Calculated properties

| crystal | symmetry | system | functional | remark | hole mass (harmonic mean over directions) [m_e] |
|---|---|---|---|---|---|
| cadmium fluoride (CdF₂) | P4₂/mnm | (001) biaxial strain, ε = -1.2% | DFT (PBEsol) | doubtful | 2.590 |
| In₃GaP₄ | R3m | under uniaxial strain of +3% in the [0001] direction, other dimensions fixed | DFT-LDA | doubtful: the gap is so narrow that the bands may be inverted | 0.089 |